Simulation summary

Task: estimate the r2SCAN+rVV10 result for the reaction N-H* + HfCp(NMe2)3 → N-Hf(C5H5)(NMe2)2* + HNMe2 (HfCp(NMe2)3 = (cyclopentadienyl)tris(dimethylamido)hafnium) on β-Si3N4(0001) with 6.0 Cl and 6.0 NH per nm² (1.50 nm² cell) (remark: an unconfirmed saddle).
Answer: Bader charge of the reacting H atom at the transition state 0.48 e and Bader charge of the reacting Hf atom at the transition state 2.36 e

Task: estimate the r2SCAN+rVV10 result for the reaction O-H* + ZrCl4 → O-ZrCl3* + HCl at a full inhibitor layer of (dimethylamino)trimethylsilane (bound by SiMe3(NMe2) + H* → SiC3H9* + C2H7N; 2.5 per nm²) on amorphous HfO2 with 6.7 OH per nm² (1.19 nm² cell) (remark: one patch of a glass that a learned potential made).
Answer: Bader charge of the reacting H atom at the transition state 0.42 e, Bader charge of the reacting Zr atom at the transition state 2.52 e and Bader charge of the reacting Cl atom at the transition state -0.45 e

Task: estimate the r2SCAN+rVV10 result for the reaction hexyne → C6H10* (in which the surface's O-H bond parts; hexyne = 3-hexyne) on amorphous RuO2 film on Ru(0001) bearing 3.8 OH/nm² (model of the native oxide on Ru) (1.57 nm² cell) (remark: one patch of a glass that a learned potential made; the saddle covers only part of the step).
Answer: Bader charge of the reacting H atom at the transition state 0.59 e